Simulation summary

| crystal | symmetry | system | functional | result |
|---|---|---|---|---|
| MgGeN2 | P3m1 | at 4 GPa | DFT (PBEsol) | frequency of the lowest Γ-point optical mode (negative values denote imaginary frequencies) 150.8 cm-1 |
| InFeNAs | P3m1 | - | DFT (PBEsol) | frequency of the lowest Γ-point optical mode (negative values denote imaginary frequencies) 20.43 cm-1 |
| Hf3WTi2N6 | C2/m | - | PET-OMAD-S (machine-learned potential) | frequency of the lowest Γ-point optical mode (negative values denote imaginary frequencies) -92.60 cm-1 |
| anti-Ruddlesden-Popper Sr4P2O | I4/mmm | - | SevenNet-l3i5 (machine-learned potential) | frequency of the lowest Γ-point optical mode (negative values denote imaginary frequencies) 27.50 cm-1 |
| Y2ScInN4 | I4/mmm | +2% biaxial strain in the (110) plane | DFT (PBE) | frequency of the lowest Γ-point optical mode (negative values denote imaginary frequencies) 44.90 cm-1 |
| In3TeSeS | Cm | - | PBE+D3(BJ) | frequency of the lowest Γ-point optical mode (negative values denote imaginary frequencies) 35.52 cm-1 |
| ZrHfO4 | P4/mmm | at 5 GPa | MACE-MPA-0 (machine-learned potential) | frequency of the lowest Γ-point optical mode (negative values denote imaginary frequencies) -182.2 cm-1 |
| spinel ZnIn2O4 | Fd-3m | - | MACE-MPA-0 (machine-learned potential) | frequency of the lowest Γ-point optical mode (negative values denote imaginary frequencies) 73.99 cm-1 |
| BaSc2SnO6 (barium scandium tin oxide) | P4/mmm | - | MACE-MPA-0 (machine-learned potential) | frequency of the lowest Γ-point optical mode (negative values denote imaginary frequencies) -182.0 cm-1 |
| Y3TlZnP4 (yttrium thallium zinc phosphide) | P-43m | (001) biaxial strain, ε = -1.6% | DFT (PBE) | frequency of the lowest Γ-point optical mode (negative values denote imaginary frequencies) 52.18 cm-1; orientationally averaged electronic relative permittivity ε_r,∞ 8.599 |
| In4AlN2Sb3 | R3m | - | DFT (PBE) | frequency of the lowest Γ-point optical mode (negative values denote imaginary frequencies) 22.00 cm-1 |
| InBN2 | P-4m2 | uniaxially strained by +1.5% along [110] | revTPSS | frequency of the lowest Γ-point optical mode (negative values denote imaginary frequencies) 229.9 cm-1 |